Simulation summary

[ωB97M-V//ωB97X-D3(BJ)] gaseous MoCl3(NMe2), name: trichloro(dimethylamido)molybdenum (remark: the singlet is spin-contaminated, so the true gap is probably about twice this): electronic energy of the singlet relative to the triplet = 0.26 eV
[scalar-relativistic CCSD(T)] isolated neutral F–Rb diatomic system, energies in the center-of-mass system, classical scattering by the repulsive branch of the lowest state identified (remark: not checked against measurements): momentum-transfer cross section (at 100 eV) = 2.76 Å², momentum-transfer cross section (at 300 eV) = 1.66 Å², momentum-transfer cross section (at 1000 eV) = 0.811 Å², momentum-transfer cross section (at 3000 eV) = 0.363 Å²
[DFT-r2SCAN] monoclinic HfO2 in P21/c, interstitial B, net spin 0 μB at charge +3 and 1 μB at charge +2, in a metastable form at charge +3 (remark: one charge is never the lowest (negative U); the carrier changes its orbital on the way; the host also self-traps holes; from an extrapolated curve; such barriers missed their lab check, and real ones can be far lower): Marcus capture barrier (hole capture at charge +2) = 0.26 eV
[r2SCAN+rVV10] FSG (SiOF) with 7 at.% F (modeled as Si₃₆F₈O₆₈), reaction Si-F + NH3 → Si-NH2 + HF of one molecule with one Si-F bond, at one 1.58 Å bond picked for a low transition state, with the attacked Si bonded to F at 1.58, O at 1.60, O at 1.61 and O at 1.62 Å, and the leaving F to Si at 1.58 Å, the 2nd of 2 such, at the transition state (remark: the glass is a bond-switching model; other bonds change too; the highest of 2 saddles): Bader charge of the attacked Si = 3.23 e, Bader charge of the leaving F = -0.80 e, Bader charge of the molecule's N = -1.54 e, Bader charge of the transferred H = 0.62 e
[transition-state theory on HSE06-D3(BJ)//r2SCAN+rVV10] methylated amorphous SiO2 (a model of SiOCH), with 2.8 Si-CH3 and 1.4 OH per nm², carrying the product of O-H* + Ru(dmbd)(CO)3 → O-Ru(CO)3(dmbd·H)*, reaction Ru(CO)3(dmbd·H)* + H2 → RuH(CO)3(dmbd·H)* + H* (with that H on an atom that held the fragment), 1.45 nm² supercell, gas pressure 10 Pa (remark: not checked against measurements; one patch of a glass that a learned potential made; the slab may have a lower form; with estimated vibrations): log10 of the rate constant of the reaction from the adsorbed state in s⁻¹ (250 °C) = 1.1
[r2SCAN+rVV10] wurtzite-structure AlN containing 16.7 at.% magnesium and 16.7 at.% titanium relative to total cations, fully relaxed, single Al₃₂Mg₈Ti₈N₄₈ SQS: mean Bader charge of Al = 2.50 e, mean Bader charge of Mg = 1.70 e, mean Bader charge of Ti = 2.04 e, mean Bader charge of N = -2.29 e
[PBE0-D3(BJ)//ωB97X-D3(BJ)] process e⁻ + Mo(CO)₂(N₂) → Mo(CO)(N₂)⁻ + CO (DEA, gas phase) (remark: not checked against measurements; the double hybrid and the other functionals disagree; a ground state's spin is unsure): thermochemical threshold energy at 0 K = 1.12 eV
[r2SCAN+rVV10] wurtzite-structure GaN containing 16.7 at.% zinc and 16.7 at.% hafnium relative to total cations, (0001) film, +2% epitaxial strain, one Ga₃₂Zn₈Hf₈N₄₈ SQS supercell: density = 6.854 g/cm³, effective polar phonon frequency (perpendicular to c) = 495 cm-1, effective polar phonon frequency (along c) = 408 cm-1
[DFT-r2SCAN] amorphous In-Ga-Zn oxide (In:Ga:Zn = 3:1:1), O atom (bonded to 4 Zn at 1.96 to 2.05 Å), defect-free, quenched sample 4 (remark: such values missed their lab check; a learned potential made the glass): quadrupole coupling C_Q of ¹⁷O = -0.81 MHz, field-gradient asymmetry η = 0.46
[HSE06 on r2SCAN+rVV10 geometries] antipolar orthorhombic (Pbca) ZrO2 with Y on 6.25% of the cation sites and F on 3.12% of the anion sites, stress-free, one quasi-random Zr30Y2O62F2 cell (remark: not checked against measurements): highest filled level relative to the polar Pca21 phase's (aligned at the anions) = -0.11 eV, lowest empty level relative to the polar Pca21 phase's (aligned at the anions) = -0.20 eV
[RPBE//rev-vdW-DF2] surface reaction SiCl(ads) + H(ads) → HCl(ads) + Si(ads) on Ni-terminated δ-Ni₂Si(100) (lattice parameters b < a < c) (remark: not checked against measurements; the surface itself rearranges): reaction energy (each species adsorbed separately) = 0.97 eV
[HSE06 (partly with r2SCAN force constants) + T-matrix and Boltzmann transport] zincblende AlP, Si in an interstitial position (Siᵢ), charge state +2, free-carrier scattering neglected, defect concentration 1 × 10²⁰ cm⁻³ (remark: the same calculation in r2SCAN missed its lab check on dopants that give free carriers; the defect's scattering is probably a little low; rough, as an atom is too loosely held to be harmonic): lattice thermal conductivity at 200 K = 49.9 W/(m K), lattice thermal conductivity at 400 K = 32.2 W/(m K), lattice thermal conductivity at 600 K = 24.2 W/(m K)
[scalar-relativistic r2SCAN] an isolated pair of neutral Cd and Os atoms, lowest electronic state found: highest occupied orbital energy (0.9 Å apart) = -5.20 eV, highest occupied orbital energy (1 Å apart) = -5.20 eV, highest occupied orbital energy (1.1 Å apart) = -5.23 eV, highest occupied orbital energy (1.2 Å apart) = -4.57 eV, highest occupied orbital energy (1.3 Å apart) = -4.52 eV, highest occupied orbital energy (1.4 Å apart) = -4.60 eV
[r2SCAN+rVV10] initially bare Al(110), after adsorbing 4.4 F per nm², 0.90 nm² cell (remark: a rebuilt layer, which a real surface needn't reach): number of broken back bonds in the cell = 7
[DFT-HSE06] wurtzite GaN in P6₃mc, hexagonal, Co in an interstitial position (Coᵢ), net spin moment: 3 μB for charge +2, 2 μB for charge +1 (remark: such energies were too low in their lab check): vertical emission energy if radiative (electron capture at charge +2) = 1.48 eV, vertical photoionization energy (electron release from charge +1) = 2.70 eV, vertical emission energy if radiative (hole capture at charge +1) = 0.52 eV, vertical photoionization energy (hole release from charge +2) = 1.73 eV
[DFT-r2SCAN] amorphous In-Ga-O with In:Ga = 1:1, In atom (with a share of the trapped electrons; neighbours O at 2.07, 2.17, 2.26 and 2.37 Å; nearest metal Ga at 2.65 Å; 1.45 Å from the defect) at an O vacancy (charge 0; the missing O was bonded to 1 In and 3 Ga; nearest metals In at 1.5 Å, Ga at 1.6 Å, Ga at 2.7 Å, Ga at 2.7 Å and Ga at 3.1 Å) (remark: a learned potential made the glass; includes a lasting rearrangement of the glass): gain of s electrons in the atom's sphere (relative to the same atom without the defect) = 0.17
[LAK on r2SCAN geometries] amorphous multicomponent oxide with In, Ga and Zn cations in a mole ratio of 1:3:6, O atom (neighbours Zn at 1.98 Å (which has 4 O), Zn at 1.99 Å (4 O), Zn at 2.03 Å (5 O), In at 2.08 Å (4 O); 1.53 Å from the defect) at an O vacancy (charge +1; the missing O was bonded to 1 In, 1 Ga and 2 Zn; nearest metals Ga at 1.8 Å, In at 2.0 Å, Zn at 2.1 Å, Zn at 2.1 Å and Zn at 3.5 Å) (remark: not checked against measurements; a learned potential made the glass; this form is never the stable one in HSE06): isotropic ¹⁷O hyperfine coupling = -76.0 MHz, principal ¹⁷O hyperfine value (smallest in size) = -65.0 MHz, principal ¹⁷O hyperfine value (middle in size) = -66.0 MHz, principal ¹⁷O hyperfine value (largest in size) = -96.0 MHz
[r2SCAN-D4//ωB97X-D3(BJ)] gas-phase dissociative ionization e⁻ + InMe(OMe)2 → In(OMe)2 + CH3⁺ + 2 e⁻ (remark: not checked against measurements): thermochemical threshold energy at 0 K = 12.40 eV
[DFT-r2SCAN] Zn at the (202̄1)[12̄10] symmetric tilt grain boundary of hcp Ru, A = 0.72 nm² per solute (remark: not checked against measurements; the host has moments that may be an artifact): free-surface segregation energy from a substitutional site in bulk Ru (negative if bound) (solute left where the cleavage finds it) = -1.51 eV
[ωB97M-V/SMD//B3LYP-D4 with 12 explicit outer waters plus a DLPNO-CCSD(T) correction found without them] aqueous half-reaction [SnCl(OH)3(H2O)2] + 2 H⁺ + 2 e⁻ ⇌ [SnCl(OH)(H2O)2] + 2 H2O (remark: the method's mean absolute error on like measurements is 0.09 V): standard reduction potential vs SHE = 0.07 V
[r2SCAN ΔSCF] wurtzite AlN in P63mc, S on N's site, charge +1, atom: N with 4 Al at 1.91 to 1.93 Å, 4.9 Å from the defect (remark: such values missed their lab check): core-level N 1s binding-energy shift (relative to the perfect crystal) = 0.60 eV, initial-state part of the N 1s shift (relative to the perfect crystal) = 0.69 eV, final-state (screening) part of the N 1s shift (relative to the perfect crystal) = -0.09 eV
[r2SCAN+rVV10] GaMe3 adsorbed on bare Si(100), with buckled dimers (p(2×2)), not dissociated, surface concentration 0.85E14 cm-2 (remark: at best metastable, as a reacted form is lower in r2SCAN+rVV10): net Bader charge on the adsorbate = -0.19 e, vacuum level shift on adsorption = 0.35 eV
[scalar-relativistic r2SCAN] isolated neutral Zr–Xe diatomic system, lowest-energy electronic solution found, vs. two non-interacting atoms (remark: not checked against measurements; r2SCAN's free Zr atom has a configuration that isn't the lowest in CCSD(T)): interaction energy (3 Å apart) = -0.002 eV, interaction energy (3.25 Å apart) = -0.072 eV
[LAK on r2SCAN geometries] amorphous multicomponent oxide with In, Ga and Zn cations in a mole ratio of 4:2:3, O atom (bonded to 1 In, 1 Ga and 1 Zn; 3.17 Å from the defect) at interstitial H (charge +1; as a hydroxyl; nearest metals Zn at 2.5 Å, Zn at 2.7 Å, Zn at 2.8 Å, In at 2.9 Å and Ga at 3.6 Å) (remark: such values missed their lab check; a learned potential made the glass): quadrupole coupling C_Q of ¹⁷O = 3.98 MHz
[rev-vdW-DF2] Co(CH2CHCH2)(CO)3 adsorbed on Co(0001): zero-point energy change on adsorption = -0.1 eV, net Bader charge on the adsorbate = -1.16 e, work function change on adsorption (one adsorbate per 1.33 nm²) = -0.26 eV, highest harmonic wavenumber of the adsorbate = 3110 cm-1
[r2SCAN on PBEsol geometries] Al₅W in P6₃22, hexagonal, W randomly substituted for Al, 8% of Al sites, equivalent to 6.2 per 100 total lattice sites: density of states at the Fermi level = 0.28 states/(eV atom)
[DFT-HSE06] Mo_Zr defect in a free-standing 1T-ZrS₂ monolayer (remark: such sites, shapes and spins missed their lab check): net spin moment (charge 0) = 2 μB, distance from the Mo atom to its nearest neighbour, S (charge 0) = 2.46 Å, Bader charge of the Mo atom (charge 0) = 1.62 e, net spin moment (charge -1) = 3 μB, distance from the Mo atom to its nearest neighbour, S (charge -1) = 2.53 Å, Bader charge of the Mo atom (charge -1) = 1.42 e
[DFT-r2SCAN] Ru₂Al₃ in I4/mmm, tetragonal, chlorine trapped by the ruthenium vacancy, Cl coordinated by 4 Ru and 5 Al, one Al displaced from its lattice site onto the Ru sublattice (remark: rough, from a coarse k-mesh): relaxation volume = 6.2 Å³
[r2SCAN+rVV10] single Ir adatom at a B-type step on Ir(111) with 50% Ti in the edge row, at every other site (remark: the adatom is metastable, as it's lower once it enters or rearranges the surface; the added element's arrangement is assumed): energy at the step's foot relative to the terrace = -1.140 eV
[harmonic transition-state theory on r2SCAN+rVV10//rev-vdW-DF2] transformation of surface-bound Mo(NH)Br₃ into surface-bound Mo(HBr)NBr₂ on the Mo/N-terminated (001) facet of β-phase Mo₂N (remark: the same calculation in rev-vdW-DF2 missed its lab check on barriers; a bond is so stretched that an adsorbate may be little more than its pieces; the program warned about an electronic state): log10 of the backward rate constant in s⁻¹ (300 °C) = 7.3
[DFT-r2SCAN] RuSi in Pm-3m, O migration by the interstitial mechanism, at the highest saddle for diffusion in three dimensions, O next to 1 Si and 2 Ru: Bader charge of O = -1.47 e, Bader volume of O = 8.4 Å³
[RPBE//rev-vdW-DF2] (CH3)3CNH adsorbed on Mo(110) (remark: the same calculation in rev-vdW-DF2 missed its lab check): formation energy (against CH4(g), NH3(g) and H2(g)) = 2.97 eV